Calculated properties

We ran HSE06 + spin-orbit coupling on an InxGa1−xAs (x = 0.75)/InxAl1−xAs (x = 0.625) heterostructure on In0.75Al0.25As(001) and found that its conduction band step from In0.75Ga0.25As to In0.625Al0.375As is 0.472 eV, its valence band step from In0.625Al0.375As to In0.75Ga0.25As is 0.156 eV, its calculated energy gap of In0.75Ga0.25As is 0.415 eV and its calculated energy gap of In0.625Al0.375As is 1.04 eV.

When a GaAs1−xSbx (x = 0.75)/InxAl1−xAs (x = 0.1875) heterostructure on InP(001) is calculated with HSE06 + spin-orbit coupling, the conduction band step from GaAs0.25Sb0.75 to In0.1875Al0.8125As is 0.0986 eV, the valence band step from In0.1875Al0.8125As to GaAs0.25Sb0.75 is 1.02 eV, the calculated energy gap of GaAs0.25Sb0.75 is 0.634 eV and the calculated energy gap of In0.1875Al0.8125As is 1.75 eV.

When an InxAl1−xAs (x = 0.5625)/InxGa1−xSb (x = 0.3125) heterostructure on AlAs0.25Sb0.75(110) is calculated with HSE06 + spin-orbit coupling, the conduction band step from In0.5625Al0.4375As to In0.3125Ga0.6875Sb is 0.459 eV and the calculated energy gap of In0.5625Al0.4375As is 0.908 eV.

When InAs/InAs0.375P0.625 on InAs0.625P0.375(001) is calculated with HSE06 + spin-orbit coupling, the conduction band step from InAs to InAs0.375P0.625 is 0.291 eV, the valence band step from InAs0.375P0.625 to InAs is 0.260 eV, the calculated energy gap of InAs is 0.312 eV and the calculated energy gap of InAs0.375P0.625 is 0.864 eV.

When NaNbO3/NaSbO3 on NaTa0.5Sb0.5O3(001) is calculated with a dielectric-dependent hybrid + spin-orbit coupling (remark: this method failed a lab check: barrier for electrons), the conduction band step from NaNbO3 to NaSbO3 is -0.574 eV.

When an InxGa1−xAs (x = 0.75)/AlSb heterostructure on GaSb(001) is calculated with HSE06 + spin-orbit coupling, the conduction band step from In0.75Ga0.25As to AlSb is 1.39 eV, the valence band step from AlSb to In0.75Ga0.25As is -0.145 eV, the calculated energy gap of In0.75Ga0.25As is 0.216 eV and the calculated energy gap of AlSb is 1.46 eV.

We ran HSE06 + spin-orbit coupling on a GaAs1−xSbx (x = 0.4375)/InxAl1−xAs (x = 0.5625) heterostructure on InP(001) and found that its conduction band step from GaAs0.5625Sb0.4375 to In0.5625Al0.4375As is 0.00237 eV, its valence band step from In0.5625Al0.4375As to GaAs0.5625Sb0.4375 is 0.600 eV, its calculated energy gap of GaAs0.5625Sb0.4375 is 0.690 eV and its calculated energy gap of In0.5625Al0.4375As is 1.29 eV.

We ran a dielectric-dependent hybrid + spin-orbit coupling on a β-Al0.25In0.5Ga1.25O3/β-AlInxGa1−xO3 (x = 0.25) heterostructure on β-Ga2O3(010) and found that its conduction band step from β-Al0.25In0.5Ga1.25O3 to β-AlIn0.25Ga0.75O3 is 0.963 eV, its calculated energy gap of β-Al0.25In0.5Ga1.25O3 is 4.58 eV and its calculated energy gap of β-AlIn0.25Ga0.75O3 is 5.73 eV.

When an InxAl1−xAs (x = 0.5)/InxAl1−xAs (x = 0.0625) heterostructure on InP(110) is calculated with HSE06 + spin-orbit coupling, the conduction band step from In0.5Al0.5As to In0.0625Al0.9375As is 0.291 eV, the valence band step from In0.0625Al0.9375As to In0.5Al0.5As is 0.0863 eV, the calculated energy gap of In0.5Al0.5As is 1.42 eV and the calculated energy gap of In0.0625Al0.9375As is 1.80 eV.

We ran HSE06 + spin-orbit coupling on an InxGa1−xAs (x = 0.9375)/InxAl1−xAs (x = 0.4375) heterostructure on AlAs0.25Sb0.75(001) and found that its conduction band step from In0.9375Ga0.0625As to In0.4375Al0.5625As is 0.720 eV, its valence band step from In0.4375Al0.5625As to In0.9375Ga0.0625As is 0.168 eV, its calculated energy gap of In0.9375Ga0.0625As is 0.321 eV and its calculated energy gap of In0.4375Al0.5625As is 1.21 eV.

We ran HSE06 + spin-orbit coupling on a GaAs1−xSbx (x = 0.9375)/AlAs heterostructure on In0.49Ga0.51As(110) and found that its conduction band step from GaAs0.0625Sb0.9375 to AlAs is 0.0792 eV, its valence band step from AlAs to GaAs0.0625Sb0.9375 is 1.36 eV, its calculated energy gap of GaAs0.0625Sb0.9375 is 0.384 eV and its calculated energy gap of AlAs is 1.83 eV.

We ran HSE06 + spin-orbit coupling on Ge/In0.3125Ga0.6875P on Ge(110) (remark: this method failed a lab check: barrier for electrons) and found that its conduction band step from Ge to In0.3125Ga0.6875P is 0.244 eV.